Calculated properties

BaCu₂O₃ in I4₁/amd was studied in r2SCAN meta-GGA, where its volume equals 14.4 Å3/atom.

MgS₂ in I4/mcm was studied in r2SCAN meta-GGA, where its enthalpy of formation equals -0.91 eV per atom.

BaPb₂O₃ in Cm was studied in rev-vdW-DF2, where its enthalpy of formation equals -1.66 eV per atom.

Within r2SCAN meta-GGA, YBO3 in Cm is found to have an enthalpy of formation of -3.29 eV per atom.

Within r2SCAN meta-GGA, RhO₂ (rhodium dioxide) in P4₂/mnm is found to have a volume of 10.4 Å3/atom.

Zn2MnPCl3 in Pmm2 was studied in r2SCAN meta-GGA, where its calculated density equals 3.36 g/cc, its decomposition energy (negative if stable) equals 69 meV per atom and its energy of cohesion equals 2.94 eV per atom.

Within HSE06 hybrid DFT, RbCaBr₃ (rubidium calcium bromide) in Pm3̄m is found to have a computed minimum vertical gap between the valence and conduction bands of 5.63 eV.

Within a fit to the RPA's screening (on r2SCAN's bands), CaHg2I2 in P-3m1 is found to have a screening parameter μ of 1.13 Å⁻¹.

Within r2SCAN meta-GGA, K₂PtS₂ in Immm is found to have an incompressibility of 40 GPa.

Within PBEsol+DMFT at 600 K with a fixed double counting, Li₅Mn₃Sb₄ in P4̄3m (double counting: fixed, kelvin: 600) is found to have a spectral weight on magnetic ions normalised to the total at the poorer edge of the DMFT energy gap, assigned 0 if there is no gap or a broad band sets it of 0.0 %.

Within r2SCAN meta-GGA, MgCoSi in P4₁22 is found to have an enthalpy of formation of -0.23 eV per atom.

PbHfS₃ in Pnma was studied in r2SCAN+rVV10, where its net magnetization equals 0.00 μB/atom.